## YbHOSe [P21/m]
HSE results
remark: doubtful
hole conductivity effective mass (directional harmonic mean): 0.711 m_e

## B2PAs [I-42d, No. 122], under uniaxial strain of -0.8% in the [001] direction
TASK results
hole conductivity effective mass (directional harmonic mean): 0.220 m_e

## high tridymite (silica)
GGA-PBEsol results
remark: doubtful
hole conductivity effective mass (directional harmonic mean): 1.458 m_e

## InWO4 [P-3m1, No. 164], -3% equibiaxial strain in (10-10)
GGA-PBEsol results
remark: doubtful
hole conductivity effective mass (directional harmonic mean): 2.250 m_e

## CsNaBr2 [P4/nmm], -1.5% biaxial strain in the (001) plane
mTASK results
remark: doubtful
hole conductivity effective mass (directional harmonic mean): 1.445 m_e

## Sc2GeO5 [C2/c], +1% uniaxial strain along [010]
r²SCAN results
remark: doubtful
hole conductivity effective mass (directional harmonic mean): 2.759 m_e

## rubidium hexafluorotantalate (RbTaF6) [Cmme, No. 67], under an applied pressure of 2.5 GPa
rVV10 results
remark: doubtful
hole conductivity effective mass (directional harmonic mean): 3.364 m_e

## carbon ditelluride (CTe2) [Pbcn, No. 60]
rSCAN results
remark: doubtful
hole conductivity effective mass (directional harmonic mean): 0.387 m_e